Simulation summary

FeCoMnNi in P4mm, (110) surface, 4.1 Å film
functional: CHGNet 0.3.0 (machine-learned potential)
surface energy: 1.25 J/m2

Cu3Se2 in P-421m, no. 113, (100)-oriented surface, film 9.6 angstroms in thickness
functional: r2SCAN meta-GGA
remark: doubtful: it includes the strain energy of another functional's geometry
surface energy: 1.07 J/m2

Na4IrO4 in I4/m, (001) surface, 9.4 Å film
functional: DFT (PBEsol)
surface energy: 0.50 J/m2

hcp Ag, (0001)-oriented surface, film 18.8 angstroms in thickness
functional: MEAM (force field)
surface energy: 0.82 J/m2
observed: Ag (Fm-3m): mean surface energy = 1.12 J/m² (solid at melting point)

NbTaC2 in P4/mmm, no. 123, (110)-oriented surface, film 4.4 angstroms in thickness
functional: DFT-LDA
remark: doubtful: it includes the strain energy of another functional's geometry
surface energy: 2.19 J/m2

Fe2BaS3 in Cmcm, no. 63, (110)-oriented surface, film 6.8 angstroms in thickness
functional: DFT (PBE)
remark: doubtful
surface energy: 0.32 J/m2

Al6Cu2Ru in P-3m1, no. 164, (10-10)-oriented surface, film 3.5 angstroms in thickness
functional: DFT (PBE)
surface energy: 1.42 J/m2

BaAg2As2 in I4/mmm, (100) surface, 4.5 Å film
functional: PET-MAD-S 1.6 (machine-learned potential)
surface energy: 0.76 J/m2

ReCsN2F2 in C2/c, no. 15, (001)-oriented surface, film 9.2 angstroms in thickness
functional: DFT (PBE)
remark: doubtful: it includes the strain energy of another functional's geometry
surface energy: 0.02 J/m2

Ti7ZrN4 in Amm2, no. 38, (010)-oriented surface, film 3.5 angstroms in thickness
functional: DFT (PBE)
surface energy: 2.23 J/m2

Al2In3As5 in R3m, no. 160, (11-20)-oriented surface, film 6.3 angstroms in thickness
functional: r²SCAN+rVV10
remark: doubtful: it includes the strain energy of another functional's geometry
surface energy: 0.79 J/m2

Sn3CuAu2 in P-3m1, no. 164, (10-10)-oriented surface, film 3.7 angstroms in thickness
functional: r2SCAN meta-GGA
remark: doubtful: it includes the strain energy of another functional's geometry
surface energy: 0.59 J/m2

AlGaN2 in R3m, no. 160, (11-20)-oriented surface, film 6.3 angstroms in thickness
functional: DFT (PBE)
remark: doubtful: it includes the strain energy of another functional's geometry
surface energy: 2.00 J/m2

Zn2GeO4 in I-42d, no. 122, (110)-oriented surface, film 5.0 angstroms in thickness
functional: rigid-ion Morse (force field)
surface energy: 1.51 J/m2

InGaZnO4 in R3m, (11-20) surface, 6.7 Å film
functional: DFT (PBE)
surface energy: 0.93 J/m2

SnCdLa2O6 in P21/c, no. 14, (001)-oriented surface, film 12.0 angstroms in thickness
functional: DFT (PBEsol)
surface energy: 0.88 J/m2